DFT results

CH2C/TiN(100) with mixed N/Ti termination | RPBE//rev-vdW-DF2 (remark: the same calculation in rev-vdW-DF2 missed its lab check) | E_form using CH4 gas and H2 gas as references 3.97 eV